Calculated properties

DFT-r2SCAN predicts that Tl3Bi2Mn2Cl13 [P1] has a formation enthalpy of -1.30 eV per atom.
DFT-r2SCAN predicts that Rh4AgZn5 [P4/m] has a formation enthalpy of -0.41 eV per atom.
DFT-PBE predicts that cubic Rb2PdI6 has a formation enthalpy of -0.76 eV per atom.
DFT-r2SCAN predicts that CeNi4Sn [F-43m] has a formation enthalpy of -0.33 eV per atom.
DFT-PBE predicts that L21 LaAg2In has a formation enthalpy of -0.38 eV per atom.
r2SCAN+U+rVV10 gives Mn2OI2 [I4/mmm] a formation enthalpy of -1.19 eV per atom.
DFT-r2SCAN predicts that YPt3Ga2 [P6mm] has a formation enthalpy of -0.97 eV per atom.
HSE06+D3 gives HfGeO4 [I41/a] a formation enthalpy of -2.76 eV per atom.